Q: What does DD-RSH-CAM give for Sb-site Mo in stibnite antimony trisulfide (space group Pnma) (Wyckoff position 4c, coordinated by 5 S at an average distance of 2.70 Å)?
A: The nearest-neighbour Mo–S distance, charge state +3 is 2.21 angstrom, the off-centre displacement of the Mo atom at charge +3 is 0.27 angstrom, the nearest-neighbour Mo–S distance, charge state +2 is 2.27 angstrom, the off-centre displacement of the Mo atom at charge +2 is 0.24 angstrom, the nearest-neighbour Mo–S distance, charge state +1 is 2.41 angstrom and the off-centre displacement of the Mo atom at charge +1 is 0.33 angstrom.